* Mg6CoVO8 (P4/mmm, No. 123): r2SCAN+U rate of change of the band gap with pressure -8.2 meV/GPa, computed band-gap deformation potential dE_g/d ln V 1.41 eV, fractional change in magnetic moment per fractional change in volume 0.15, bulk modulus B 172 GPa
* V2CrPtN (P4/mmm): r²SCAN interband ε2 averaged over 800–2500 nm 35
* WCo2Ni (I4/mmm, No. 139): r²SCAN DOS at the Fermi level 0.67 per eV per atom
* RbFe2Se3 (Cmcm): r2SCAN+rVV10 B0 23 GPa
* CaMn2Sb2 (P-3m1, No. 164): r2SCAN + spin-orbit coupling magnetocrystalline anisotropy energy per unit volume -0.99 MJ/m³, magnetic anisotropy ΔE -0.40 meV per magnetic atom
* Ti5In4 (I4/mmm): r²SCAN shear modulus μ 40.6 GPa, Young's modulus 107 GPa, Poisson ratio 0.32, theoretical density 6.76 g/cm³, bulk modulus B 97.3 GPa, universal anisotropic index 3.3
* BaCaCdSb2 (Cmc21, No. 36): r2SCAN+rVV10 E_hull 0.0 meV atom⁻¹, cohesive energy per atom 3.34 eV atom⁻¹, theoretical density 5.40 g/cm³, energy of formation including the spin-orbit interaction -1.069 eV atom⁻¹
* Ti3Ga2 (P4/mbm, No. 127): r²SCAN volume per atom 16.5 A^3/atom
* AuCrTe4 (P2/m, No. 10): r2SCAN+rVV10 shear modulus μ 25.8 GPa, Young's modulus 62.9 GPa, Poisson ratio 0.22, theoretical density 7.59 g/cm³, bulk modulus B 35.0 GPa, universal anisotropic index 1.1
* Rb2Pd3ZrS6 (Fmmm): r²SCAN 4p orbital population per Rb atom (occupied states) 6.0, normalized first moment of the occupied Rb 4p projected density of states about the VBM -10.71 eV, 4d orbital population per Pd atom (occupied states) 8.9, normalized first moment of the occupied Pd 4d projected density of states about the VBM -2.56 eV, 4d orbital population per Zr atom (occupied states) 2.7, 3p orbital population per S atom (occupied states) 4.7
* Li6PuO6 (R-3m): r2SCAN+U volume per atom 11.3 A^3/atom
* MgBeSn2As4 (I-4): r2SCAN+rVV10 VB1–VB2 splitting 0.00 eV